Computed values

- Nd4O4S3 (space group Amm2): DFT-HSE06 wavenumber of the most intense infrared band (HSE06) 343 1/cm, band strength A of the most intense infrared absorption with the HSE06 hybrid functional 2063 km/mol per formula unit, total IR intensity per unit volume (HSE06) 37.31 km/mol per Å³, strongest IR line intensity normalized to the sum of all IR intensities, calculated with HSE06 27 %, ω_max(Γ) in HSE06 without LO-TO splitting 537 1/cm
- AlGeTe (space group R-3m): HSE06+D3 wavenumber of the most intense infrared band (HSE06) 278 1/cm, band strength A of the most intense infrared absorption with the HSE06 hybrid functional 382 km/mol per formula unit, total IR intensity per unit volume (HSE06) 5.80 km/mol per Å³, strongest IR line intensity normalized to the sum of all IR intensities, calculated with HSE06 82 %, ω_max(Γ) in HSE06 without LO-TO splitting 420 1/cm
- Ga24In7BN32 (space group P-43m): DFT-HSE06 wavenumber of the most intense infrared band (HSE06) 529 1/cm, band strength A of the most intense infrared absorption with the HSE06 hybrid functional 37122 km/mol per formula unit, total IR intensity per unit volume (HSE06) 78.97 km/mol per Å³, strongest IR line intensity normalized to the sum of all IR intensities, calculated with HSE06 61 %, ω_max(Γ) in HSE06 without LO-TO splitting 768 1/cm
- monoclinic FeNbO4 (space group P2/c): DFT-HSE06 (remark: with a line 84% as strong at 450 cm⁻¹) wavenumber of the most intense infrared band (HSE06) 571 1/cm